Within DFT-r2SCAN, the ScHf3N (0001) surface (space group P3m1) is found to have a surface energy per unit area of 1.71 J m⁻². Within DFT-r2SCAN, the (110) surface of Ti4CN (space group Imma) is found to have a surface energy per unit area of 1.92 J m⁻². Within DFT-r2SCAN, the Ba3Lu4O9 (01-12) surface (space group R3) is found to have a surface energy per unit area of 0.98 J m⁻². Within DFT-r2SCAN, the orthorhombic Fe3B (100) surface (space group Pnma) is found to have a surface energy per unit area of 2.93 J m⁻². Within DFT-r2SCAN, the CaSnN2 (100) surface (space group Pna21) is found to have a surface energy per unit area of 1.26 J m⁻². Within DFT-r2SCAN, the (101) surface of NaTi2O4 (space group Pnma) is found to have a surface energy per unit area of 1.12 J m⁻². the Zr2Si (101) surface (space group I4/mcm) was studied in DFT-r2SCAN, where its surface energy per unit area equals 2.10 J m⁻². Within r2SCAN+rVV10, the CaSb2Te4 (0001) surface (space group R-3m) is found to have a surface energy per unit area of 0.15 J m⁻². The (02-1) surface of Fe4Ni3 (space group P-1) was studied in DFT-r2SCAN, where its surface energy per unit area equals 2.30 J m⁻². The (100) surface of CaLaMgTaO6 (space group P21) was studied in DFT-r2SCAN, where its surface energy per unit area equals 1.38 J m⁻². Within DFT-r2SCAN, the NaMg4Sn2 (211) surface (space group P42/mnm) is found to have a surface energy per unit area of 0.64 J m⁻². the TeSe2 (110) surface (space group C2) was studied in r2SCAN+rVV10, where its surface energy per unit area equals 0.26 J m⁻².